Q: What does r2SCAN, with independent particles give for Ba$_{3}$Cu$_{4}$As$_{4}$ [Immm]?
A: The film k at 365 nm is 2.31 and the n (film, λ = 365 nm) is 2.77.

Q: What does r2SCAN+U with the gap of HSE06, with independent particles give for CaNiSi$_{2}$O$_{6}$ [C2/c]?
A: The film k at 365 nm is 0.00 and the n (film, λ = 365 nm) is 1.76.

Q: What does r2SCAN+rVV10 with the gap of HSE06, with independent particles give for copper indium telluride [I$\bar{4}$2d]?
A: The film k at 365 nm is 1.16 and the n (film, λ = 365 nm) is 3.03.

Q: What does r2SCAN, with independent particles give for Nb$_{6}$Co$_{16}$Ge$_{7}$ [Fm$\bar{3}$m]?
A: The film k at 365 nm is 2.91 and the n (film, λ = 365 nm) is 2.50.

Q: What does r2SCAN, with independent particles give for In$_{3}$Se$_{4}$ [Fd$\bar{3}$m]?
A: The film k at 365 nm is 1.21 and the n (film, λ = 365 nm) is 3.23.

Q: What does r2SCAN, with independent particles give for K2Mg6Pb3 [P-62m]?
A: The film k at 365 nm is 2.96 and the n (film, λ = 365 nm) is 1.67.

Q: What does r2SCAN, with independent particles give for TiCr2Po4 [C2/m]?
A: The film k at 365 nm is 1.96 and the n (film, λ = 365 nm) is 2.80.

Task: estimate the r2SCAN, with independent particles result for V$_{4}$W$_{5}$Mo$_{2}$ [C2/m].
Answer: film k at 365 nm 2.97 and n (film, λ = 365 nm) 3.28